Calculated properties

Calculations on the reaction O-H* + SiMe3(NHSiMe3) → O-SiMe3* + SiMe3(NH2) (first ligand exchange) on low-cristobalite SiO2(101) with 4.9 single silanol groups per square nanometre (in-plane supercell area 1.63 nm²) with r2SCAN+rVV10 (remark: this method missed its lab check on barriers) yield an activation barrier (from the adsorbed state) of 0.80 eV, a transition-state energy (relative to the separated reactants) of -0.13 eV, a reverse barrier (from the adsorbed products) of 1.17 eV and an overall barrier (largest rise from any state to a later one, desorption included) of 0.80 eV.
With HSE06-D3(BJ)//r2SCAN+rVV10, we obtain for the reaction Ge2H6(g) → GeH3* + GeH3* (dissociative adsorption; the two halves go to facing atoms of two dimer rows) at whichever two nearby dimer atoms give the lowest path (bare Si and bare Si) on clean Si(001)-2×1 (2.36 nm² cell) (remark: r2SCAN+rVV10 missed its lab check on barriers; a state with two lone dangling bonds may have a lower, spin-polarized form) an activation barrier (from the adsorbed state) of 0.58 eV, a transition-state energy (relative to the separated reactants) of -0.33 eV, a reverse barrier of 2.04 eV and an overall barrier (largest rise from any state to a later one) of 0.58 eV.